Calculations on Pd5Te6 (No. 12) with DFT-r2SCAN yield a shear modulus of 19 GPa and a Young's modulus of 51 GPa. With DFT-r2SCAN, we obtain for LaIr4B4 (No. 86) a shear modulus of 92 GPa and a Young's modulus of 245 GPa. With r2SCAN+rVV10, we obtain for Al2IrO6 (No. 136) a shear modulus of 128 GPa and a Young's modulus of 329 GPa. With r2SCAN+rVV10, we obtain for BaSr2Br6 (P-31m) a shear modulus of 6 GPa and a Young's modulus of 18 GPa. With DFT-r2SCAN, we obtain for SrNiGa3 (No. 107) a shear modulus of 37 GPa and a Young's modulus of 95 GPa. With r2SCAN+U, we obtain for Zn2V4O9 (No. 2) a shear modulus of 80 GPa and a Young's modulus of 213 GPa. With DFT-r2SCAN, we obtain for BaMg3Ga (I4mm) a shear modulus of 20 GPa and a Young's modulus of 51 GPa. Calculations on CsMg4P3 (No. 123) with r2SCAN+rVV10 yield a shear modulus of 24 GPa and a Young's modulus of 59 GPa. With r2SCAN+rVV10, we obtain for NaUF6 (Fm-3m) a shear modulus of 11 GPa and a Young's modulus of 29 GPa. With DFT-r2SCAN, we obtain for τ-MnAl a shear modulus of 83 GPa and a Young's modulus of 193 GPa. Calculations on Tc2Fe7 (No. 164) with DFT-r2SCAN yield a shear modulus of 98 GPa and a Young's modulus of 254 GPa. With DFT-r2SCAN, we obtain for HfTaRe (No. 129) a shear modulus of 106 GPa and a Young's modulus of 269 GPa. Calculations on Li6ZnGa2 (No. 166) with DFT-r2SCAN yield a shear modulus of 30 GPa and a Young's modulus of 70 GPa. With DFT-r2SCAN, we obtain for Ca24Ru5MoO36 (No. 147) a shear modulus of 56 GPa and a Young's modulus of 145 GPa. Calculations on Tb2(CN2)3 (No. 167) with DFT-r2SCAN yield a shear modulus of 21 GPa and a Young's modulus of 59 GPa. Calculations on TmIr (No. 221) with DFT-r2SCAN yield a shear modulus of 51 GPa and a Young's modulus of 137 GPa. Calculations on HfAu3 (No. 59) with DFT-r2SCAN yield a shear modulus of 53 GPa and a Young's modulus of 144 GPa. Calculations on Ag2Se (Pnma) with DFT-r2SCAN yield a shear modulus of 15 GPa and a Young's modulus of 42 GPa. With DFT-r2SCAN, we obtain for half-Heusler TiNiSb a shear modulus of 66 GPa and a Young's modulus of 169 GPa. Calculations on YAl7N8 (No. 8) with DFT-r2SCAN yield a shear modulus of 93 GPa and a Young's modulus of 240 GPa. Calculations on OsSbTe (No. 14) with r2SCAN+rVV10 yield a shear modulus of 89 GPa and a Young's modulus of 218 GPa. Calculations on Sb2AsSe2 (C2/m) with r2SCAN+rVV10 yield a shear modulus of 19 GPa and a Young's modulus of 49 GPa. With DFT-r2SCAN, we obtain for LaNiAs (No. 194) a shear modulus of 45 GPa and a Young's modulus of 117 GPa. With r2SCAN+U, we obtain for GeV3O9 (No. 9) a shear modulus of 32 GPa and a Young's modulus of 80 GPa.